When Ga5N2As3 (R3m) (at 12 GPa) is calculated with r2SCAN+D3(BJ)-ATM, the volume is 16.0 Å3/atom.